Simulation summary

## OSiO adsorbed on Ni/Si-terminated NiSi(111)
r²SCAN+rVV10//rev-vdW-DF2 results
remark: the same calculation in rev-vdW-DF2 missed its lab check
formation energy (gas-phase references: H2O, SiH4, H2): -2.99 eV

## hydroxylated monoclinic HfO2(-111), with 2.3 terminal OH, 2.3 bridging OH and 2.3 H2O per nm², reaction O-H* + SiMe3(NMe2) → O-SiMe3* + HNMe2 (first ligand exchange), 1.31 nm² supercell
r²SCAN+rVV10 results
remark: this method missed its lab check on barriers; a higher saddle may lie on the way; a lower path may exist; the by-product is still bonded
reverse activation barrier Ea,r with respect to the adsorbed products: 0.14 eV

## (10-10) surface of AlN with one NH2 group bonded to each outermost aluminum and one hydrogen atom to each outermost nitrogen, band of the bend of NH bonded to three Al (the lower in wavenumber of 2 such; one mode per cell) at the reacting site before the step N-H* + MoO2Cl2 → N-MoO2Cl* + HCl, cell area 0.9 nm²
DFT (PBEsol) results
remark: not checked against measurements
infrared intensity per cell for polarization perpendicular to the surface: 0.0 km/mol

## layered hexagonal GaN alloyed with Gd (8.33% of the cation sublattice), flat layers imposed, relaxed lattice parameters and positions (zero stress), one Ga44Gd4N48 SQS, no configurational averaging
r²SCAN+rVV10 results
remark: not checked against measurements
E − Ewz: 422.9 meV per formula unit